Simulation summary

compound	symmetry	system	theory	volume per atom [Å³ per atom]
lanthanum yttriate (LaYO3)	P3m1	superlattice, 1/1 stacking	PBEsol	14.6